| compound | space group | case | functional | minimum N-Ir distance [Å] | N offset from the nearest ideal Ir position [Å] |
|---|---|---|---|---|---|
| Ir | Fm-3m | interstitial N, most stable site, N next to 4 Ir | r2SCAN | 1.91 | 1.67 |